Calculated properties

| Formula | Space group | System | Theory | Remark | Result |
|---|---|---|---|---|---|
| intermetallic Fe5Pb | P4/mmm, tetragonal | no spin | WC | - | density of states within about 0.4 eV of the Fermi energy 2.211 states/eV per atom |
| intermetallic Au9CuNi2 | Cmmm, orthorhombic | - | r2SCAN meta-GGA | - | density of states within about 0.4 eV of the Fermi energy 0.516 states/eV per atom |
| CrGeAl2 | I4/mmm | at 20 GPa | GGA-PBEsol | - | density of states within about 0.4 eV of the Fermi energy 0.579 states/eV per atom; maximum atom-resolved spin moment 1.500 μ_B; MAE per atom (> 0 for easy axis) 0.011 meV per atom; magnetocrystalline anisotropy energy per unit volume (positive values favor an easy axis) 0.136 MJ/m³; μ_orb of the most magnetic element -0.016 μ_B |
| PbCoS2 (lead cobalt sulfide) | P4/nmm, tetragonal | no spin | GGA-PBEsol | - | density of states within about 0.4 eV of the Fermi energy 0.593 states/eV per atom; ΔE vs. the FM-initialized calculation 0.56 meV per Co atom |
| SnCd5S3Te3 | Cm, monoclinic | - | DFT-LDA | - | density of states within about 0.4 eV of the Fermi energy 0.180 states/eV per atom |
| TiMo3Ge8 (titanium molybdenum germanide) | Pm, monoclinic | - | DFT-LDA | - | density of states within about 0.4 eV of the Fermi energy 0.425 states/eV per atom |
| AlIn2Sb3 (aluminum indium antimonide) | Imm2, orthorhombic | -2% uniaxial strain along [100] | r2SCAN meta-GGA | - | density of states within about 0.4 eV of the Fermi energy 0.327 states/eV per atom; applied uniaxial stress (σ > 0 for tension) -2.834 GPa |
| HfZrTi2Te8 | P2/m | -0.75% uniaxial strain along [100] | rev-vdW-DF2 | - | density of states within about 0.4 eV of the Fermi energy 0.443 states/eV per atom; ΔE vs. the undeformed cell 0.399 meV per atom; applied uniaxial stress (σ > 0 for tension) -0.572 GPa |
| intermetallic Ti3RuCoCu | I4/mmm, tetragonal | I4/mmm order with 100% unlike pairs | rev-vdW-DF2 | - | density of states within about 0.4 eV of the Fermi energy 0.966 states/eV per atom; spin polarisation near the Fermi level 8.38 %; maximum atom-resolved spin moment 0.519 μ_B |
| MgCu2SiS2TeSe | Cc, monoclinic | - | r²SCAN-L | - | density of states within about 0.4 eV of the Fermi energy 0.404 states/eV per atom |
| La8Sc2Sb2SeS3 | C2/m, monoclinic | on the lattice of La8Al2Sb2SeS3 | HSE06 hybrid DFT | - | density of states within about 0.4 eV of the Fermi energy 0.663 states/eV per atom |
| Ge2Si11C | Imm2, orthorhombic | at 12 GPa | SCAN+rVV10 | - | density of states within about 0.4 eV of the Fermi energy 0.051 states/eV per atom |
| Fe2Pd3 | Cmcm | spins 90° spiral | GGA-PBEsol | - | density of states within about 0.4 eV of the Fermi energy 1.149 states/eV per atom; maximum atom-resolved spin moment 2.926 μ_B; energy referenced to the calculation started from parallel spins 117.0 meV per Fe atom |
| SrAg2AuGa4 | I4/mmm | +2.4% uniaxial strain along [001] | GGA-PBEsol | - | density of states within about 0.4 eV of the Fermi energy 0.379 states/eV per atom; applied uniaxial stress (σ > 0 for tension) 1.019 GPa |
| Fe3B (iron boride) | Pnma, orthorhombic | +1.5% uniaxial strain along [001] | r2SCAN meta-GGA | - | density of states within about 0.4 eV of the Fermi energy 0.573 states/eV per atom; spin polarisation near the Fermi level -46.77 %; maximum atom-resolved spin moment 2.574 μ_B |
| NbW3Se7Te | P3m1, trigonal | -3% uniaxial strain along [1-100] | r²SCAN+D3(BJ) | - | density of states within about 0.4 eV of the Fermi energy 0.253 states/eV per atom; ΔE vs. the undeformed cell 8.130 meV per atom; applied uniaxial stress (σ > 0 for tension) -3.813 GPa |
| intermetallic Co2AgCu | Cm, monoclinic | - | HSE06 hybrid DFT | doubtful: the cells may be in different spin or electronic states, so their differences needn't come from the stated change | density of states within about 0.4 eV of the Fermi energy 0.238 states/eV per atom; spin polarisation near the Fermi level -4.66 %; maximum atom-resolved spin moment 2.221 μ_B |
| Sb3Se3O | P63/m | - | GGA-PBEsol | doubtful | density of states within about 0.4 eV of the Fermi energy 0.304 states/eV per atom |
| Ta3HfO8 | I4/mmm | - | r²SCAN-L | doubtful: the cells may differ in a second way, such as a distortion that only some of them made, so their differences needn't come from the stated change | density of states within about 0.4 eV of the Fermi energy 0.949 states/eV per atom |
| Y3Ga3Zn2N2 (yttrium gallium zinc nitride) | R-3m, rhombohedral | - | GGA-PBEsol | - | density of states within about 0.4 eV of the Fermi energy 0.391 states/eV per atom |
| Cr3Te2Se2 | C2/m, monoclinic | spins ferromagnetic | r2SCAN meta-GGA | - | density of states within about 0.4 eV of the Fermi energy 0.276 states/eV per atom; spin polarisation near the Fermi level 99.37 %; maximum atom-resolved spin moment 3.533 μ_B |
| HfSnSe2Te2 | P3m1 | at 1.5 GPa | DFT-LDA | - | density of states within about 0.4 eV of the Fermi energy 0.305 states/eV per atom |
| intermetallic Ni5Cu7 | Cmmm, orthorhombic | - | HSE06 hybrid DFT | - | density of states within about 0.4 eV of the Fermi energy 0.309 states/eV per atom; spin polarisation near the Fermi level -20.46 %; maximum atom-resolved spin moment 0.852 μ_B |
| intermetallic TaWRh4Ni2 | Amm2, orthorhombic | - | HSE06 hybrid DFT | - | density of states within about 0.4 eV of the Fermi energy 0.434 states/eV per atom |
| CuSbAs | P213, cubic | at 1 GPa | HSE06 hybrid DFT | - | density of states within about 0.4 eV of the Fermi energy 0.362 states/eV per atom |
| Lu2Rh5B4 (lutetium rhodium boride) | Fmmm, orthorhombic | - | r2SCAN meta-GGA | - | density of states within about 0.4 eV of the Fermi energy 0.294 states/eV per atom |
| intermetallic TaVPt2 | P4/mmm, tetragonal | on the lattice of VCrPt2 | GGA-PBEsol | doubtful | density of states within about 0.4 eV of the Fermi energy 0.624 states/eV per atom |
| InB7P6As2 | P3m1, trigonal | -0.8% biaxial strain in the (0001) plane | DFT-LDA | - | density of states within about 0.4 eV of the Fermi energy 0.111 states/eV per atom |
| intermetallic HfZrCu2Ga2 | P-6m2, hexagonal | P-6m2 order with 50% unlike pairs | HSE06 hybrid DFT | - | density of states within about 0.4 eV of the Fermi energy 0.481 states/eV per atom |
| SrCu2O3 | Pmmn | -2% uniaxial strain along [001] | MS1 | - | density of states within about 0.4 eV of the Fermi energy 0.294 states/eV per atom |
| Fe3Pb | P4mm | - | mBEEF | not the ground state | density of states within about 0.4 eV of the Fermi energy 0.808 states/eV per atom; maximum atom-resolved spin moment 2.896 μ_B |
| MgTi2O4 (magnesium titanium oxide) | Cmcm, orthorhombic | - | GGA-PBEsol | - | density of states within about 0.4 eV of the Fermi energy 0.412 states/eV per atom |